At the DFT-PBEsol level, Cu2HgSiS4 (space group No. 121) shows an atomic volume of 19 Å³ per atom. According to r²SCAN+rVV10, Ir2Ni (space group P-3m1) (-0.75% biaxial strain in the (11-20) plane) has an atomic volume of 13 Å³ per atom. At the rev-vdW-DF2 level, SbOBr (space group No. 129) (under biaxial strain of +4.5% in the (001) plane) shows an atomic volume of 21 Å³ per atom. At the r²SCAN+rVV10 level, IrTe6Cl3 (space group No. 167) shows an atomic volume of 29 Å³ per atom.